Simulation summary

Mg₄Hg₄SeSTe₆ in Cm by HISS (remark: doubtful: it includes the strain energy of another functional's geometry) -> ΔE_mix vs. P3m1 Mg₂Hg₂STe₃ and P3m1 Mg₂Hg₂SeTe₃ -0.072 meV per atom